DFT results

CHCHCH(O)CHCCC* + O* → CCHCH(O)CHCCC* + OH* step on the (10-11) surface of Ru by optB88-vdW//rev-vdW-DF2 (remark: the same calculation in rev-vdW-DF2 missed its lab check; a much lower path may exist) → E_TS − E_IS, with the reactants adsorbed separately as the initial state 1.54 eV
reaction MoCp(CO)2(NO)* + O* → Mo(CO)2(NO)* + cyclo[CH(O)CHCHCHCH]* on Mo(321) by RPBE//rev-vdW-DF2 (remark: only an estimate, as no saddle converged) → E_TS − E_IS, with the reactants adsorbed separately as the initial state 5.74 eV